* Ca3AlAs3 (Pnma): r2SCAN with spin–orbit coupling (remark: The undoped crystal's own electrons and holes change the coefficient by 10 μV/K or more up to 10¹⁸ per cm³ at 900 K, and the second set's often at heavier doping and lower temperature too. Those values hang on the gap, and on giving electrons and holes the same relaxation time. r2SCAN usually makes a gap too narrow. HSE06 gives these bands a gap of 1.26 eV) relaxation-time-normalized electrical conductivity of the undoped crystal parallel to the a axis at 600 K 0.00012 ×10¹⁸ per Ω m s, relaxation-time-normalized electrical conductivity of the undoped crystal parallel to the a axis at 900 K 0.0059 ×10¹⁸ per Ω m s, σb/τ (undoped, 600 K) 0.00045 ×10¹⁸ per Ω m s, σb/τ (undoped, 900 K) 0.024 ×10¹⁸ per Ω m s, undoped conductivity σ along lattice vector c divided by scattering time τ at 600 K 9.7e-05 ×10¹⁸ per Ω m s, undoped conductivity σ along lattice vector c divided by scattering time τ at 900 K 0.0044 ×10¹⁸ per Ω m s
* BaCoP2O7 (P-1, #2): r2SCAN+U rms vibrational amplitude of P in the a direction at 298 K 0.077 angstrom, rms displacement of P along the b axis at 298 K 0.092 angstrom, rms displacement of P along c at 298 K 0.076 angstrom, rms vibrational amplitude of O in the a direction at 298 K 0.103 angstrom, rms displacement of O along the b axis at 298 K 0.116 angstrom, rms displacement of O along c at 298 K 0.097 angstrom
* Fe2PdO5 (C2/c): r2SCAN+U rms atomic displacement of iron per Cartesian direction at 298 K 0.066 angstrom, rms atomic displacement of palladium per Cartesian direction at 298 K 0.052 angstrom, rms atomic displacement of oxygen per Cartesian direction at 298 K 0.075 angstrom
* AuN2Te (P-1, #2), negative charge carriers (e⁻): HSE06 with spin–orbit coupling Seebeck coefficient at 600 K and a carrier concentration of 1e+18 cm⁻³ -700 uV/K, Seebeck coefficient at 600 K and a carrier concentration of 1e+19 cm⁻³ -502 uV/K, Seebeck coefficient at 600 K and a carrier concentration of 1e+20 cm⁻³ -305 uV/K, Seebeck coefficient at 600 K and a carrier concentration of 1e+21 cm⁻³ -117 uV/K
* Mn3O2F4 (P42/mnm, #136), temperature: 600 K: r2SCAN+U frequency at which the normalised accumulated lattice thermal conductivity reaches 50% 83 cm^-1, frequency at which the normalised accumulated lattice thermal conductivity reaches 90% 208 cm^-1
* SmCrTeO6 (P-31c, #163): r2SCAN+U rms atomic displacement of samarium per Cartesian direction at 0 K 0.033 angstrom, rms atomic displacement of chromium per Cartesian direction at 0 K 0.036 angstrom, rms atomic displacement of tellurium per Cartesian direction at 0 K 0.028 angstrom, rms atomic displacement of oxygen per Cartesian direction at 0 K 0.054 angstrom
* Zn2SiO4-V (Imma, #74), temperature: 300 K: r2SCAN lattice thermal conductivity κL 4.9 W/mK, lattice thermal conductivity without isotope scattering 4.9 W/mK, κ_lat (grain size 100 nm) 3.4 W/mK, phonon thermal diffusivity 1.6 mm²/s, isochoric heat capacity per unit volume 3.03 MJ/(m³ K), anharmonic phonon linewidth as a percentage of phonon frequency (weighted by heat capacity) 2.9
* Rb2PbCl6 (Fm-3m), electrons: HSE06 with spin–orbit coupling maximum S²σ/τ at room temperature 2.6 ×10¹⁰ W/(m K² s), maximum S²σ/τ at 600 K 6.9 ×10¹⁰ W/(m K² s), maximum S²σ/τ at 900 K 12 ×10¹⁰ W/(m K² s)
* Ba3AlP3 (Cmce, #64), negative charge carriers (e⁻): HSE06 with spin–orbit coupling Seebeck coefficient at 600 K and a carrier concentration of 1e+18 cm⁻³ -550 uV/K, Seebeck coefficient at 600 K and a carrier concentration of 1e+19 cm⁻³ -353 uV/K, Seebeck coefficient at 600 K and a carrier concentration of 1e+20 cm⁻³ -169 uV/K, Seebeck coefficient at 600 K and a carrier concentration of 1e+21 cm⁻³ -53 uV/K
* TlSbTe2 (R-3m, #166): r2SCAN+rVV10 rms atomic displacement of thallium per Cartesian direction at 298 K 0.149 angstrom, rms atomic displacement of antimony per Cartesian direction at 298 K 0.129 angstrom, rms atomic displacement of tellurium per Cartesian direction at 298 K 0.106 angstrom
* Ba3ZrF10 (Cmcm, #63): r2SCAN vibrational frequency with the highest IR intensity 438 cm^-1, intensity of the strongest infrared line 543 km/mol, summed IR intensity ΣI_IR 3778 km/mol, maximum polar LO phonon wavenumber 548 cm^-1
* Y3SbO7 (P-1), at 300 K: r2SCAN ω at 50% κph accumulation (100 nm grains) 72 cm^-1, ω at 90% κph accumulation (100 nm grains) 275 cm^-1